First-principles data

According to DFT-r2SCAN, a Si dangling bond (backed by three Si, a centre of the Pb family) near the interface of Si2N2O on Si(001) (0.8 Å into the Si from interface 1, total charge +1, reaction: Si-H → bare Si + H in a nearby bond) (remark: one path at one site in one model; the same calculation in HSE06 missed its lab check) has an energy of the transition state relative to the neutral passivated site alone and a hole at the valence edge of Si of 2.33 eV and an energy of the final state relative to the neutral passivated site alone and a hole at the valence edge of Si of 1.46 eV.
At the DFT-r2SCAN level, a Si dangling bond (backed by three Si, a centre of the Pb family) near the interface of Si(001)/Si$_{4}$O$_{5}$N$_{2}$ system (0.9 Å into the Si from interface 1, total charge +1, reaction: Si-H → bare Si + H in a nearby bond) (remark: one path at one site in one model; the same calculation in HSE06 missed its lab check) shows an energy of the transition state relative to the neutral passivated site alone and a hole at the valence edge of Si of 2.22 eV.